Simulation summary

- CuGaSTe (Aem2): PET-OMat-S (machine-learned potential) volume per atom 24 A^3/atom
- TiTaNbC$_3$ (P3m1): rev-vdW-DF2 volume per atom 11 A^3/atom
- AgInCuSn (Pm), -2.4% biaxial strain in the (001) plane: DFT-PBEsol (remark: doubtful) lattice strain Δd/d$_0$ of the (001) planes 4.129 %
- ordered Hf$_{0.5}$Zr$_{0.5}$N (C2): DFT (r2SCAN) N(E) within ~0.4 eV of E$_F$ 0.300 states/eV per atom
- PbSnTe$_2$ (Pmma), -0.5% biaxial strain in the (001) plane: LAK (remark: doubtful) N(E) within ~0.2 eV of E$_F$ 0.066 states/eV per atom
- RhCo (P$\bar{6}$m2): rev-vdW-DF2 N(E) within ~0.2 eV of E$_F$ 1.248 states/eV per atom, mean Fermi speed 3.336 10⁵ m/s, spin polarisation in the vicinity of the Fermi level -6.52 %, largest local spin magnetic moment μ$_{spin}$ 1.851 μB
- GaAl$_2$ (C2/c), at 4 GPa: DFT-PBEsol unit-cell edge length a 4.949 Å, cell parameter along the b axis 8.441 Å, c-axis lattice parameter 4.872 Å, density 4.305 g/cm^3, avg. NN distance r$_{NN}$ 2.795 Å, distance from aluminum to the closest atom in its first coordination shell 2.795 Å
- titanium(III) nitride (TiN) (Fm$\bar{3}$m), on the lattice of TiC: DFT-PBE N(E) within ~0.2 eV of E$_F$ 0.443 states/eV per atom, mean Fermi speed 6.801 10⁵ m/s
- WSiC$_2$ (P3m1): PET-OMat-S (machine-learned potential) formation energy from the elements 0.2 eV per atom
- NbMoN$_2$ (R$\bar{3}$m), on the lattice of ZrMoN2: DFT-PBE N(E) within ~0.2 eV of E$_F$ 0.758 states/eV per atom, mean Fermi speed 4.880 10⁵ m/s
- RuAs$_4$ (P2$_1$/c), -1% biaxial strain in the (100) plane: DFT-PBE unit-cell edge length a 5.129 Å, cell parameter along the b axis 5.041 Å, c-axis lattice parameter 7.494 Å, density 6.971 g/cm^3, avg. NN distance r$_{NN}$ 2.444 Å, distance from arsenic to the closest atom in its first coordination shell 2.433 Å
- CaCdF$_4$ (R$\bar{3}$m): DFT-PBE density 4.548 g/cm^3, avg. NN distance r$_{NN}$ 2.382 Å, unit-cell edge length a 3.888 Å, c-axis lattice parameter 19.12 Å, mean distance between the calcium site and the 8 closest atoms 2.384 Å